Simulation summary

* Al8C3Si3 [Cm]: DFT-PBEsol electronic DOS in a window of about ±0.4 eV centered on the Fermi energy 0.202 states/eV per atom
* Pd2PtCo3O6 [C2/m], at 5 GPa: PW91 electronic DOS in a window of about ±0.4 eV centered on the Fermi energy 0.340 states/eV per atom